Ag₂NbHfGe₄ [Imma] by r2SCAN+D3(BJ)-ATM (remark: doubtful: it includes the strain energy of another functional's geometry) -> HfAgGe₂–NbAgGe₂ mixing energy (P4/nmm endmembers as reference) -6.064 meV per atom